DFT results

We ran HSE06 ΔSCF on a Si atom (bonded to 3 O at 1.61 to 1.65 Å and 1 C at 1.91 Å; 0.7 Å into the amorphous SiO2 from the interface) in a stack of nitrided SiO2 film on a 4H-SiC(11-20) substrate (remark: atoms' shifts narrowly missed their lab check; one small model of the interface; the frozen core made Si's shifts 12% too large in test molecules; includes this model's interface dipole) and found that its ΔEB(Si 2p) referenced to the average line position inside the 4H-SiC layer is 1.95 eV.
When a Ru substitutional in diamond cubic silicon (charge 0, atom: Si with 1 Ru at 2.32 Å and 3 Si at 2.37 Å, 2.3 Å from the defect) is calculated with PBEsol ΔSCF on r²SCAN geometries (remark: such values missed their lab check; one k-point can split like atoms by about 0.3 eV; the frozen core may make Si's shifts 10 to 20% too large), the Si 2p BE shift vs. pristine crystal is -0.21 eV.
We ran PBEsol ΔSCF on HSE06 geometries on a Si atom (bonded to 3 O at 1.68 to 1.70 Å and 1 Hf at 2.75 Å; 1.8 Å from the defect's centre; 0.7 Å into the amorphous SiO2 from the interface) at an O vacancy (charge -1; spin moment 1 μB; 0.5 Å into the monoclinic HfO2 from the interface) in a stack of monoclinic HfO2(001) on amorphous SiO2 (remark: atoms' shifts narrowly missed their lab check; one small model of the interface; the mean of any spin-split line; the frozen core made Si's shifts 12% too large in test molecules) and found that its Si 2p core-level shift relative to the same atom in the defect-free structure is -2.28 eV.
When a Si atom (bonded to 2 O at 1.59 to 1.69 Å and 2 N at 1.66 to 1.77 Å; 1.6 Å into the amorphous Si3N4 from the interface) in a stack of Al2O3 on Si3N4 (both amorphous) is calculated with PBEsol ΔSCF on HSE06 geometries (remark: atoms' shifts narrowly missed their lab check; one small model of the interface; the frozen core made Si's shifts 12% too large in test molecules), the ΔEB(Si 2p) referenced to the average line position inside the a-Si3N4 layer is 0.64 eV, the Si 2p binding-energy shift in the initial-state approximation, referenced to the mean line inside the amorphous Si3N4 layer is 0.28 eV and the Si 2p binding-energy shift due to final-state effects (reference: average line inside the amorphous Si3N4 film) is 0.36 eV.
We ran HSE06 ΔSCF on r²SCAN geometries on C incorporated on the Si sublattice complexed with an O-site vacancy in α-quartz silicon dioxide [P3221] (charge -2, atom: Si with 3 O at 1.66 to 1.71 Å and 1 C at 1.82 Å, 1.3 Å from the defect) (remark: such values missed their lab check; the frozen core may make Si's shifts 10 to 20% too large) and found that its Si 2p BE shift vs. pristine crystal is -3.21 eV.
We ran HSE06 ΔSCF on a Si atom (bonded to 3 N at 1.76 to 1.80 Å and 1 Si at 2.42 Å; 1.6 Å from the defect's centre; 5.9 Å into the amorphous Si3N4 from the interface) at an N vacancy (charge +1; 4.6 Å into the amorphous Si3N4 from the interface) in a stack of SiO2/Si3N4 (remark: atoms' shifts narrowly missed their lab check; one small model of the interface; the frozen core made Si's shifts 12% too large in test molecules) and found that its Si 2p binding energy shift relative to the average inside the defect-free amorphous Si3N4 is -0.04 eV.
We ran r²SCAN ΔSCF on HSE06 geometries on a Si atom (bonded to 1 H at 1.46 Å, 1 O at 1.64 Å and 2 Si at 2.32 to 2.34 Å; 0.7 Å into the Si from the interface) in a stack of compressively strained SiO2/Si(001) (1.5% biaxial) (remark: atoms' shifts narrowly missed their lab check; one small model of the interface; the frozen core made Si's shifts 12% too large in test molecules) and found that its Si 2p CLS vs. mean BE inside the Si is 1.03 eV.
We ran LAK ΔSCF on r²SCAN geometries on a Si atom (bonded to 3 O at 1.59 to 1.74 Å and 1 Si at 2.36 Å; 1.4 Å from the defect's centre; 2.9 Å into the amorphous SiO2 from the electrode's outer plane) at an O vacancy (3.8 Å into the amorphous SiO2 from the electrode's outer plane) in a stack of TiN(001)/a-SiO2/TiN(001) MIM structure with 1.7 added oxygen atoms per nm² (remark: atoms' shifts narrowly missed their lab check; one small model of the interface; the frozen core made Si's shifts 12% too large in test molecules) and found that its Si 2p core-level shift relative to the same atom in the defect-free structure is -0.63 eV.
When a Si atom (bonded to 1 O at 1.63 Å and 3 Si at 2.31 to 2.35 Å; bonded to the added O; 1.1 Å into the Si from the interface) at a Si dangling bond (backed by three Si, a model of the Pb1 centre) with added OH (charge 0; 0.1 Å into the amorphous Si4O5N2 from the interface) in a stack of Si4O5N2/Si(001) is calculated with HSE06 ΔSCF (remark: atoms' shifts narrowly missed their lab check; one small model of the interface; the frozen core made Si's shifts 12% too large in test molecules), the binding-energy shift of the Si 2p photoemission line from its mean position in the defect-free Si interior is 0.48 eV.
We ran HSE06 ΔSCF on a Si atom (bonded to 2 Si at 2.38 to 2.41 Å and 2 Ge at 2.41 Å; 1.9 Å into the Si0.5Ge0.5 from the interface) in a stack of SiO2 on unstrained Si0.5Ge0.5(001) (remark: atoms' shifts narrowly missed their lab check; one small model of the interface; the alloy is an ordered stand-in; the frozen core made Si's shifts 12% too large in test molecules) and found that its Si 2p XPS peak shift toward higher binding energy from the average position inside the Si0.5Ge0.5 is 0.13 eV.
We ran r²SCAN ΔSCF on B incorporated on the Ge sublattice complexed with P incorporated on the Ge sublattice in zinc-blende SiGe (an ordered alloy, charge 0, atom: Si with 1 B at 2.09 Å, 1 P at 2.42 Å and 2 Ge at 2.44 Å, 2.1 Å from the defect) (remark: such values missed their lab check; one k-point can split like atoms by about 0.3 eV; the frozen core may make Si's shifts 10 to 20% too large) and found that its Si 2p BE shift vs. pristine crystal is 0.54 eV, its initial-state contribution to the Si 2p core-level shift relative to the perfect crystal is 0.47 eV and its final-state contribution to the Si 2p core-level shift relative to the perfect crystal is 0.07 eV.
When a Si atom (bonded to 3 N at 1.63 to 1.85 Å and 1 O at 1.69 Å; 1.6 Å from the defect's centre; 4.0 Å into the amorphous Si2N2O from the interface) at an N dangling bond (backed by two Si) (charge -1; 4.5 Å into the amorphous Si2N2O from the interface) in a stack of Si2N2O/Si(001) is calculated with r²SCAN ΔSCF on HSE06 geometries (remark: atoms' shifts narrowly missed their lab check; one small model of the interface; the frozen core made Si's shifts 12% too large in test molecules; includes this model's interface dipole), the binding-energy shift of the Si 2p photoemission line from its mean position in the defect-free Si interior is 2.06 eV.